{"compound": "gas-phase proton-transfer reaction TiF2I2 + HF → TiF3I + HI", "method": "ωB97X-D3(BJ)", "length of the reacting Ti–I bond in the first reactant [angstrom]": 2.51, "Mayer bond index for the Ti-I bond that reacts in the first reactant": 1.25, "q_Hirshfeld(Ti) in the first reactant [e]": 0.49, "internuclear distance of the reacting H–F bond in the second reactant [angstrom]": 0.93, "Mayer bond order of the second reactant's reacting hydrogen–fluorine bond": 0.97}
{"compound": "cubic diamond (C)", "system": "substitutional sodium, total magnetic moment 0 μB for q = +1 and 1 μB for q = 0, metastable configuration at q = 0", "method": "HSE06", "remark": "the spin is unsure; may be a broken-symmetry spin state", "mass-weighted lattice relaxation ΔQ between the +1 and 0 charge states [amu^½ Å]": 1.10, "ΔR_max between charge states +1 and 0 [angstrom]": 0.19}
{"compound": "Sc_Si antisite 5.4 Å below the Sc-terminated ScSi(010) surface", "system": "c shortest, b longest axis (c < a < b)", "method": "r²SCAN+rVV10 on rescaled rev-vdW-DF2 geometries", "remark": "the same calculation in rev-vdW-DF2 missed its lab check on pure metals; run without spin, though it may be magnetic", "E_sub (Sc replacing Si, solid Sc and Si as references) [eV]": 3.33}
{"compound": "the aqueous cleavage of the Si-O bond of Si(OSiH3)F2-OSiH3 (a cluster model of SiO2) by acid hydrolysis with H3O⁺", "system": "4 further explicit waters, etchant at 1 mol/L, associative path", "method": "ωB97M-V/C-PCM//B3LYP-D4", "remark": "this method missed its lab check; the change with temperature is unreliable; probably too high, as the hydronium must stay beside the bond", "lg(k/s⁻¹) per bond from Eyring theory at 80 °C and c(etchant) = 1 mol/L": -0.5, "lg(k/s⁻¹) per bond from Eyring theory at 160 °C and c(etchant) = 1 mol/L": 0.1}
{"compound": "(100) germanium with a 2×1 dimer reconstruction and every dimer atom singly H-terminated", "system": "etch step (*Ge)2(*GeH)GeH + NF2(g) → (*Ge)2(*GeH)Ge• + NHF2(g) (NF2• taking H), 1.28 nm² surface cell", "method": "HSE06-D3(BJ)//r²SCAN+rVV10 with a ωB97M-V cluster correction", "remark": "r2SCAN+rVV10 missed its lab check on barriers; semilocal DFT tends to lower or remove radicals' barriers", "reaction barrier measured from the adsorbed initial state [eV]": 0.52, "ETS (relative to separated reactants) [eV]": 0.40, "Ea,rev (from adsorbed products) [eV]": 0.82, "overall barrier height (greatest energy of any state above any preceding one, desorption steps included) [eV]": 0.52}
{"compound": "amorphous mixed oxide of indium, gallium and zinc in the atomic proportions 1:4:1", "system": "O atom (bonded to 1 In and 2 Ga; 3.31 Å from the defect) at an O vacancy holding one H (charge +1; as H on metal; the missing O was bonded to 1 In, 1 Ga and 2 Zn; nearest metals Zn at 1.9 Å, Zn at 1.9 Å, In at 2.2 Å, Ga at 2.5 Å and Ga at 3.6 Å)", "method": "r²SCAN", "remark": "such values missed their lab check; a learned potential made the glass", "NQCC C_Q for ¹⁷O [MHz]": 5.03, "electric field gradient asymmetry parameter": 0.59}
{"compound": "amorphous oxide of In and Zn in the atomic ratio 1:3", "system": "Zn atom (bonded to 4 O; 3.46 Å from the defect) at an O vacancy holding one H (charge -1; as H on metal; the missing O was bonded to 3 In and 1 Zn; nearest metals In at 1.6 Å, In at 2.0 Å, Zn at 2.3 Å, In at 2.7 Å and In at 3.6 Å)", "method": "HSE06 on r²SCAN geometries", "remark": "such values missed their lab check; a learned potential made the glass; it may ionize in a larger cell; metals trap two of the electrons, and in HSE06 such forms are almost never as stable as charge +1", "⁶⁷Zn NMR quadrupolar coupling parameter C_Q [MHz]": 25.8}
{"compound": "orthorhombic Hf0.5Zr0.5O2(100)/amorphous SiO2 stack", "system": "Si atom (bonded to 3 O at 1.60 to 1.75 Å and 1 Hf at 2.96 Å; 1.3 Å from the defect's centre; 0.2 Å into the amorphous SiO2 from the interface) at an O vacancy (charge 0; 0.4 Å into the orthorhombic Hf0.5Zr0.5O2 from the interface) in a stack", "method": "r²SCAN ΔSCF on HSE06 geometries", "remark": "atoms' shifts narrowly missed their lab check; one small model of the interface; the alloy is an ordered stand-in; the frozen core made Si's shifts 12% too large in test molecules", "Si 2p chemical shift relative to the same atom in the absence of the defect [eV]": -1.25}
{"compound": "4H-SiC", "system": "aluminum–boron defect pair (Al(Si)–B(C)), 4H polytype, charge +1, spin 1/2, on the hexagonal site of Si and the quasi-cubic site of C, about Cs symmetry, nucleus: C with 4 Si at 1.87 to 1.90 Å, 3.13 Å from the atom with the most spin, mean of 2 alike", "method": "PBEsol on HSE06 geometries", "remark": "this charge is never the stable one; probably depends on the cell's size", "¹³C Fermi contact term a [MHz]": 2.74, "dipolar ¹³C hyperfine coupling constant T (A∥ = a_iso + 2T) [MHz]": 5.23, "spin-up minus spin-down electron count in the atom's Voronoi cell [electrons]": 0.047}
{"compound": "2H-phase WS2 (P63/mmc) with 3.12% V-for-W substitution (dopant concentration 5.7×10²⁰ cm⁻³)", "system": "periodically doped bulk layered solid, neutral dopants, cell held at the pristine r2SCAN+rVV10 size and shape, no spin-orbit interaction", "method": "LAK on r²SCAN+rVV10 geometries", "remark": "not checked against measurements", "doped-to-undoped band velocity ratio at the Fermi surface, corrected for supercell band folding": 0.97, "unfolded spectral weight at the Fermi level [%]": 83, "vanadium admixture in the band at the Fermi energy [%]": 11, "Fermi-surface band character from the original atom on the dopant site, before substitution [%]": 2.1}
{"compound": "Si(100)-(2×1) slab with one OH at the same end of every dimer in a row and one H at the opposite end", "system": "F atom (in C5H2F6O2; bonded to C; one of 6 alike) of reacted hexafluoroacetylacetone (enol) (inserted into a surface Si-Si bond), surface concentration Γ = 0.85 nm⁻²", "method": "HSE06 ΔSCF on r²SCAN+rVV10 geometries", "remark": "not checked against measurements; the surface is metastable, as it has a lower form; other products may be lower", "ΔEB(F 1s) vs. F bonded to C in gas-phase Hhfac, mean of 6 alike atoms [eV]": -2.30}
{"compound": "isolated neutral Os–Hg diatomic system", "system": "lowest electronic state found, relative to the separated-atom limit", "method": "scalar-relativistic r²SCAN", "remark": "not checked against measurements", "potential energy of interaction with the atoms 1 Å apart [eV]": 340.3, "potential energy of interaction with the atoms 1.1 Å apart [eV]": 214.6}
{"compound": "gas-phase reaction HfCpCl3 → HfCl3 + Cp", "method": "a collision-limit estimate on ωB97M-V//PBE0-D3(BJ)", "remark": "not checked against measurements", "upper-limit estimate of log10(k∞ / s⁻¹) at T = 200 °C": -28.5, "upper-limit estimate of log10(k∞ / s⁻¹) at T = 300 °C": -20.1, "upper-limit estimate of log10(k∞ / s⁻¹) at T = 400 °C": -14.3}
{"compound": "metathesis reaction BH(CH3)2 + AlH3 → BH2CH3 + AlH2(CH3) in the gas phase", "method": "PW6B95-D3(BJ)//ωB97X-D3(BJ)", "remark": "not checked against measurements", "ΔH of reaction at 298 K [kJ mol⁻¹]": 10.9}
{"compound": "H diffusion along the Σ5 (210)[001] symmetric tilt grain boundary in fcc Al", "method": "r²SCAN", "remark": "this method missed its lab check", "interstitial H Em ∥ [001] [eV]": 0.26, "interstitial H Em ∥ [1-20] [eV]": 0.26}
{"compound": "first intermediate along the pathway for F⁻-induced breaking of the Si-Ge bond of Si(GeH3)(OH)2-GeH3 in water, with Si(GeH3)(OH)2-GeH3 as a SiGe cluster model", "system": "6 further explicit waters, etchant at 1 mol/L, associative path; at this point: adduct", "method": "ωB97M-V/SMD//B3LYP-D4", "Si–Ge(leaving group) Wiberg bond index": 0.85, "IAO-derived charge of the silicon center [e]": 1.30, "IAO charge on the leaving Ge [e]": 0.11, "WBI(Si–F, new bond)": 0.41}
{"compound": "dissociation step *SiH(CH3)3 → *SiH(CH3)2 + *CH3 on F/Ir(111) with 11.6 F atoms per nm² already on the surface", "system": "surface cell area 1.03 nm²", "method": "rev-vdW-DF2", "remark": "this method missed its lab check on clean surfaces' barriers; an adsorbed state may be short-lived; only an estimate, as no saddle converged", "ETS − EIS, with the adsorbed reactant as initial state [eV]": 0.58}
{"compound": "Pt(111)-(2×2) with 0.25 ML of O in fcc sites", "system": "surface Pt atom (bonded to O and 9 Pt, and to C of the adsorbate; 0.9 Å below the adsorbate-free surface's top heavy atom) beside the adsorbed product of the step Ru(dmbd)(CO)3 → C9H9O3Ru* + H* (Ru(dmbd)(CO)3 dissociates at a C-H bond of one of the diene's methyls; dmbd = 2,3-dimethylbutadiene), surface concentration Γ = 0.94 nm⁻²", "method": "PBEsol ΔSCF on r²SCAN+rVV10 geometries", "remark": "its lab check passed, but had no case like this; the program warned about the relaxation's electronic state; the product may have lower forms", "BE(Pt 4f7/2) relative to the Fermi edge with single-line experimental calibration [eV]": 71.73, "Pt 4f7/2 binding energy shift relative to the substrate peak [eV]": 0.67}
{"compound": "third reaction intermediate for H3PO4-induced rupture of the Ge-O bond in a Ge(OH)3-OGe(OH)3 cluster representing GeO2, in aqueous solution", "system": "1 further explicit water, etchant at 1 mol/L, associative path; at this point: adduct", "method": "B3LYP-D4/C-PCM", "Ge-O bond distance (bond to the leaving group) [angstrom]": 2.149}
{"compound": "(10-10) surface of AlN with one NH2 group bonded to each outermost aluminum and one hydrogen atom to each outermost nitrogen", "system": "band of the antisymmetric N-H stretch of weakly hydrogen-bonded NH2 bonded to Al (2 modes per cell) at the reacting site before the step N-H* + N-Hf(NH2)3* → (N)2Hf(NH2)2* + NH3 (earlier: HfCl4 binds at N-H and loses Cl as HCl, then NH3 replaces the grafted group's Cl with NH2, releasing HCl (three times)), cell area 0.9 nm²", "method": "r²SCAN+rVV10", "remark": "not checked against measurements", "IR intensity per cell with the field normal to the surface [km/mol]": 0.5}
{"compound": "surface reaction CH3OH_ads → CH3O_ads + H_ads on Mo(110) with 8.9 × 10¹⁴ cm⁻² of preadsorbed Cl", "system": "surface cell area 1.12 nm²", "method": "rev-vdW-DF2", "O-H separation at the saddle point for the dissociating bond [angstrom]": 1.20, "rigid-slab imaginary frequency at the first-order saddle point, given as a positive number [cm-1]": 1135, "net charge on the adsorbate at the saddle point (Bader partitioning) [e]": -0.33, "zero-point vibrational energy correction to the forward reaction barrier [eV]": -0.14}
{"compound": "an adatom of B on free-standing monolayer 2H-MoSe2", "method": "dielectric-dependent range-separated hybrid r²SCAN", "highest thermodynamically stable charge state [e]": 1, "most negative stable charge state [e]": -1}
{"compound": "bare monoclinic-phase ZrO2 (-111) substrate", "system": "reacted TiI4 (split into I3Ti (on O and Zr) and I (on Zr)), surface concentration Γ = 0.75 nm⁻²", "method": "r²SCAN on r²SCAN+rVV10 geometries", "remark": "other products may be lower", "ΔE_vac (adsorbate-covered minus adsorbate-free surface) [eV]": 0.87}
{"compound": "gaseous Co(NH2)(cod)", "system": "name: amido(1,5-cyclooctadiene)cobalt", "method": "ωB97M-V//ωB97X-D3(BJ)", "remark": "spin-contaminated", "proportion of Co 3d character in the extra electron's orbital in the optimised anion structure [%]": 92, "proportion of Co 4s character in the extra electron's orbital in the optimised anion structure [%]": 4, "r_rms of the extra electron's orbital in the relaxed anion [angstrom]": 0.9}
{"compound": "gaseous SiMe(NHMe)", "system": "name: methyl(methylamido)silicon", "method": "binary-encounter-Bethe (BEB) theory on G0W0 levels//ωB97X-D3(BJ)", "remark": "not checked against measurements", "rate coefficient for ionization by electron impact (Maxwell–Boltzmann distribution, k_BT_e = 2 eV) [m³/s]": 6.4e-16, "rate coefficient for ionization by electron impact (Maxwell–Boltzmann distribution, k_BT_e = 3 eV) [m³/s]": 4.1e-15, "rate coefficient for ionization by electron impact (Maxwell–Boltzmann distribution, k_BT_e = 5 eV) [m³/s]": 2.2e-14, "rate coefficient for ionization by electron impact (Maxwell–Boltzmann distribution, k_BT_e = 10 eV) [m³/s]": 1e-13}
{"compound": "amorphous In-Ga oxide (In:Ga = 1:5)", "system": "Ga atom (bonded to 5 O; 3.45 Å from the defect) at interstitial H (charge -1; as H on metal; nearest metals Ga at 1.5 Å, Ga at 2.6 Å, Ga at 2.7 Å, In at 2.8 Å and Ga at 3.1 Å)", "method": "r²SCAN", "remark": "such values missed their lab check; a learned potential made the glass; usually not the lowest form at this charge; includes a lasting rearrangement of the glass; the sign means little, as η is near 1", "gallium-71 quadrupolar coupling C_Q [MHz]": 16.6, "electric field gradient asymmetry parameter": 0.91}
{"compound": "monoclinic ZnGaInO4", "space_group": "P2/m", "system": "lithium–tungsten defect pair (Li(Zn)–W(In)), Ga and Zn ordered in rows, charge 0, spin 1, on the In site with 6 O at a mean 2.19 Å, about C1 symmetry, nucleus: In with 6 O at 2.14 to 2.24 Å, 3.35 Å from the atom with the most spin", "method": "HSE06", "remark": "sensitive to the k-mesh", "e²Qq/h of ¹¹⁵In [MHz]": 158, "asymmetry parameter η": 0.67, "spin-up minus spin-down electron count in the atom's Voronoi cell [electrons]": 0.017, "local s-channel spin population (PAW-sphere projection) [electrons]": 0.016, "p-projected spin magnetization within the atom's PAW sphere [electrons]": 0.004, "atomic d spin population ρd (PAW sphere) [electrons]": 0.001}
{"compound": "ferroelectric NbLiO3", "space_group": "R3c", "system": "substitutional palladium impurity at the lithium site", "method": "DD-RSH-CAM", "remark": "this charge state isn't settled", "d_min(Pd–O), q = +1 [angstrom]": 2.19, "magnitude of the Pd displacement from its lattice site for defect charge +1 [angstrom]": 0.11, "d_min(Pd–O), q = 0 [angstrom]": 2.19, "magnitude of the Pd displacement from its lattice site for defect charge 0 [angstrom]": 0.07, "d_min(Pd–O), q = -1 [angstrom]": 2.19, "magnitude of the Pd displacement from its lattice site for defect charge -1 [angstrom]": 1.01}
{"compound": "amorphous mixed oxide of indium, gallium and zinc in the atomic proportions 4:1:1", "system": "In atom (with a share of the trapped electrons; neighbours O at 2.14, 2.26, 2.31 and 2.35 Å; nearest metal In at 3.37 Å; 4.13 Å from the defect) at interstitial H (charge -1; as a hydroxyl; nearest metals Zn at 2.3 Å, In at 2.6 Å, In at 2.6 Å, Zn at 2.9 Å and In at 3.0 Å)", "method": "LAK ΔSCF on r²SCAN geometries", "remark": "not checked against measurements; a learned potential made the glass; it may ionize in a larger cell; metals trap two of the electrons, and in HSE06 such forms are almost never as stable as charge +1; without the cell's charged background, about 0.2 eV higher per unit of positive charge", "ΔBE(In 3d) relative to the In mean in the defect-free film [eV]": -0.92}
{"compound": "α-cristobalite SiO2(101) slab bearing 4.9 single silanols (≡Si-OH) per square nanometer of surface", "system": "band of the O-H stretch of hydrogen-bonded OH bonded to Si (the lower in wavenumber of 2 such; one mode per cell) at the reacting site after the step Hf-O-H* + AlMe3 → Hf-O-AlMe2* + CH4 (earlier: HfCl4 binds at O-H and loses Cl as HCl, then H2O replaces the grafted group's Cl with OH, releasing HCl (three times)), cell area 1.6 nm²", "method": "rev-vdW-DF2", "remark": "such values missed their lab check in r2SCAN+rVV10; the product may have lower forms", "harmonic normal-mode frequency [cm-1]": 2963}
{"compound": "Zr at the coincidence interface of Ir(111) with Ti-terminated TiN(111)", "system": "one solute atom per 1.02 nm², matched at 16:13 surface cells, rotated by 13.9°, TiN strained by 0.8% and 0.8%", "method": "r²SCAN", "remark": "this method missed its lab check; an idealized interface, with no sites tried inside the TiN; the conductor would break within itself first", "Rice-Wang strengthening energy per solute atom (positive = strengthening, negative = embrittling), solute remaining on the TiN surface [eV]": 2.92, "change in ideal work of separation per unit area on solute segregation, solute remaining on the TiN surface [J m-2]": 0.46}
{"compound": "F-on-S substitutional defect in suspended monolayer 2H-WS2 subjected to 2% equibiaxial tension", "method": "r²SCAN+rVV10 with spin–orbit coupling", "remark": "such values missed their lab check", "(+/0) defect level above the top of the valence band [eV]": 0.64, "(+/0) defect level below the bottom of the conduction band [eV]": 0.79, "absolute (+1/0) transition level (vacuum level = 0) [eV]": -5.16, "(0/-) defect level above the top of the valence band [eV]": 1.80, "(0/-) defect level below the bottom of the conduction band [eV]": -0.37, "absolute (0/-1) transition level (vacuum level = 0) [eV]": -3.99}